Calculated properties

When an O atom (bonded to 2 In and 2 Zn; 3.37 Å from the defect) at an O vacancy holding one H (charge +1; as H on metal; the missing O was bonded to 2 In and 2 Zn; nearest metals In at 1.9 Å, Zn at 2.0 Å, Zn at 2.2 Å, In at 3.0 Å and Ga at 3.0 Å) in amorphous mixed oxide of indium, gallium and zinc in the atomic proportions 1:1:4 is calculated with DFT (r2SCAN) (remark: such values missed their lab check; a learned potential made the glass), the ¹⁷O C_Q is 2.44 MHz and the EFG asymmetry parameter η is 0.42.
We ran HSE06 on r²SCAN geometries on an O atom (bonded to 1 In, 1 Ga and 1 Zn at 1.82 to 2.10 Å) in amorphous mixed oxide of indium, gallium and zinc in the atomic proportions 1:4:1 (sample 7, generated by quenching, no defect introduced) (remark: such values missed their lab check; a learned potential made the glass) and found that its ¹⁷O C_Q is 5.98 MHz.
When Sr replacing Zr adjacent to N replacing O in monoclinic ZrO2 (charge +2, spin 1/2, on the O site with 3 Zr at a mean 2.09 Å, about C1 symmetry, nucleus: Sr with 7 O at 2.28 to 3.05 Å, part of the defect, 3.39 Å from the atom with the most spin) is calculated with r²SCAN on HSE06 geometries, the C_Q(⁸⁷Sr) is 134 MHz and the atomic spin population (Voronoi partitioning) is 0.001 electrons.
We ran HSE06 on r²SCAN geometries on an In atom (bonded to 6 O at 2.09 to 2.33 Å) in amorphous mixed oxide of indium, gallium and zinc in the atomic proportions 2:3:1 (sample 8, generated by quenching, no defect introduced) (remark: such values missed their lab check, which had only other elements; a learned potential made the glass) and found that its ¹¹⁵In nuclear quadrupole coupling constant (C_Q) is 131 MHz.
We ran ωB97M-V/SMD//B3LYP-D4 on the aqueous cleavage of the Si-O bond of Si-OH at a corner of the cage Si4O6, whose other corners bear H (a cluster model of SiO2) by F⁻ (3 extra explicit H2O, [etchant] = 1 M, associative pathway) (remark: this method missed its lab check) and found that its electronic energy ΔE of the addition intermediate referenced to the free reactants is -81.8 kJ mol⁻¹, its electronic energy ΔE_el of the second TS (H transfer with rupture of the Si–O bond) referenced to the infinitely separated reactants is 45.0 kJ mol⁻¹ and its electronic energy of the exit-channel complex relative to the separated-reactant asymptote is 45.5 kJ mol⁻¹.
When an O atom (bonded to 1 Hf at 1.78 Å; 0.0 Å from the defect's centre; 1.0 Å into the amorphous HfO2 from the interface) at an O dangling bond (backed by one Hf) (charge -1; 1.0 Å into the amorphous HfO2 from the interface) in a stack of amorphous HfO2/monolayer WSe2 stack is calculated with r²SCAN ΔSCF on HSE06+D3(BJ) geometries (remark: atoms' shifts narrowly missed their lab check; one small model of the interface), the E_B(O 1s, with defect) − E_B(O 1s, same atom without defect) is -2.62 eV.
We ran DFT (r2SCAN) on an O vacancy with one H 2.9 Å away (charge 0; as H on metal; the missing O was bonded to 3 Ga; the metals nearest to the vacant site are Ga at 1.4 Å, Ga at 1.8 Å, Ga at 2.6 Å, Ga at 3.4 Å and Ga at 3.5 Å) in amorphous Ga2O3 (remark: not checked against measurements; a learned potential made the glass; this form is never the stable one in HSE06) and found that its standard deviation σ of the entire In, Ga and H hyperfine pattern in ESR is 87.4 mT, its RMS field spread σ_B of the whole In, Ga and H EPR hyperfine pattern about its center of gravity (largest single-nucleus contribution excluded) is 14.1 mT and its spin participation number divided by the number of atoms in the cell (N ≈ 180) is 0.033.
When the gas-phase ligand exchange Ir(acac)(cod) + AlI3 → Ir(cod)I + Al(acac)I2 (acac: acetylacetonate, cod: 1,5-cyclooctadiene) is calculated with ωB97X-D3(BJ), the length of the reacting Ir–O bond in the first reactant is 2.06 Å, the Mayer bond order in reactant 1 of the Ir–O bond involved in the reaction is 0.87, the Ir partial charge in the first reactant (Hirshfeld scheme) is 0.20 e, the length of the reacting Al–I bond in the second reactant is 2.43 Å, the Mayer bond order of the second reactant's reacting aluminum–iodine bond is 1.29 and the Hirshfeld charge of the aluminum atom in the second reactant is 0.35 e.